Calculated properties

Compound	System	Functional	Remark	Arrhenius parameter E_a for the rate constant from the adsorbed state at 250 °C [eV]	log10 of the rate constant from the adsorbed state in s⁻¹ at 250 °C	lg of the reactive collision probability at the surface at 250 °C
wurtzite-phase ZnO(0001) hydroxylated to a coverage of 5.6 bridge-bonded OH per nm²	reaction O-H* + HfCl4 → O-HfCl3* + HCl at a full inhibitor layer of (dimethylamino)trimethylsilane (bound by SiMe3(NMe2) + H* → SiC3H9* + C2H7N; 2.8 per nm²), less one molecule per cell,, 1.44 nm² surface unit cell, gas-phase pressure of 10 Pa	transition-state theory on optB88-vdW//r2SCAN+rVV10	not checked against measurements; from a constrained structure, not a true saddle; the polar slab has an unscreened field; the products lie above the transition state; with estimated vibrations	0.84	5.0	0.0